Simulation summary

crystal & space group & method & remark & cell volume per atom [A^3/atom] \\
\hline
AgAu$_{3}$Al$_{2}$ & Amm2 & GAM & doubtful: it relaxed to a cell whose proportions differ from the given one's by over 8% & 17 \\
CsKMoOF$_{5}$ & Imm2 & PBEsol & - & 19 \\